Simulation summary

Task: estimate the r²SCAN molecular dynamics result for the recoil ejection of F from the surface of (2×1)-reconstructed Si(100) surface with one Cl per dimer atom, of which 1.7 per nm² are then replaced with F (T = 0 K, cell area A = 1.18 nm², E<sub>recoil</sub> = 6.889 eV, outward and ⊥ surface, F bound to 1 surface Si, height −0.44 Å relative to the topmost atom, single trajectory).
Answer: F<sub>restoring</sub> on F at t = 6.74 fs 4.05 eV/Å, F<sub>restoring</sub> on F at t = 14.89 fs 3.12 eV/Å, F<sub>restoring</sub> on F at t = 25.29 fs 1.97 eV/Å, F<sub>restoring</sub> on F at t = 36.22 fs 1.16 eV/Å, F<sub>restoring</sub> on F at t = 52.19 fs 0.46 eV/Å and F<sub>restoring</sub> on F at t = 70.47 fs 0.21 eV/Å

Task: estimate the r²SCAN molecular dynamics result for the recoil ejection of F from the surface of surface obtained by adding 16.8 F atoms per nm² to the bare (100) face of TiN (T = 0 K, cell area A = 0.71 nm², E<sub>recoil</sub> = 6.123 eV, outward and ⊥ surface, outermost F bound to 1 surface Ti, single trajectory) (remark: the fragment may still share charge with the slab where its flight was stopped).
Answer: F<sub>restoring</sub> on F at t = 7.14 fs 3.56 eV/Å, F<sub>restoring</sub> on F at t = 15.72 fs 2.55 eV/Å, F<sub>restoring</sub> on F at t = 24.42 fs 1.60 eV/Å, F<sub>restoring</sub> on F at t = 36.8 fs 0.59 eV/Å and F<sub>restoring</sub> on F at t = 50.74 fs 0.21 eV/Å